First-principles data

* tetragonal SrCuGe3 [I4mm]: GGA-PBEsol density of states within about 0.2 eV of the Fermi level 0.236 states/eV per atom, Drude plasma energy (mean over directions) 5.243 eV, Drude plasma energy (in the basal plane) 6.207 eV, Drude plasma energy (along c) 2.324 eV, resistivity times mean free path, ρλ (mean over directions) 18.42 10⁻¹⁶ Ω m², resistivity times mean free path, ρλ (in the basal plane) 13.58 10⁻¹⁶ Ω m²
* monoclinic ordered CdS0.25Se0.75 [Pm], -0.8% biaxial strain in the (001) plane: r²SCAN volume 27.8 Å³ per atom
* gahnite (zinc aluminate), -2.25% uniaxial strain along [111], other dimensions held: r²SCAN calculated band gap 4.81 eV
* rhombohedral CdZnSeTe [R3m]: HSE calculated band gap 0.84 eV
* tetragonal Zn2GaPN4 [I-4], +3% biaxial strain in the (001) plane: PBEsol+U energy relative to the unstrained cell 13.35 meV/atom, mean in-plane stress, positive in tension 6.899 GPa
* trigonal Ge2Si [P-3m1], -0.75% biaxial strain in the (0001) plane: MS2 calculated smallest direct gap 0.967 eV
* rhombohedral GeBiTe3 [R-3], +4.5% uniaxial strain along [1-100], other dimensions held: DD-r2SCANH calculated band gap 0.76 eV
* triclinic CH2N4 [P1]: r2SCAN+D3(BJ) calculated band gap 5.42 eV